Calculated properties

Crystal	System	Functional	Remark	Work function of the adsorbate-covered surface at 5.0 per nm² [eV]	Adsorbate Bader charge, averaged over the adlayer, at 5.0 adsorbates/nm² [e]
adlayer of acac on Mo(111)	1.2 nm² cell, acac: acetylacetonate	rev-vdW-DF2	a forced packing, past saturation	4.33	-0.98